DFT results

- MgBiSbF12 in P1, triclinic, (001) in-plane biaxial strain of +1.5%: rVV10 lowest optical phonon at the zone centre (negative if imaginary) 68.58 cm⁻¹
- Sr2ScSbO6 in C2/m, monoclinic: MACE-MPA-0 (machine-learned potential) bulk modulus 143 GPa